First-principles data

According to PBE, MoReS₂Se₂ (No. 8) (biaxially strained by +1.6% in the (100) plane) has an electronic density of states near the Fermi level (within about 0.2 eV) of 0.468 states/eV per atom. At the rev-vdW-DF2 level, Sn4P3 (R-3m) (+1.5% uniaxial strain along [11-20]) shows an electronic density of states near the Fermi level (within about 0.2 eV) of 0.320 states/eV per atom, a total energy per atom referenced to zero strain of 1.485 meV per atom and a uniaxial tensile stress (negative in compression) of 1.218 GPa.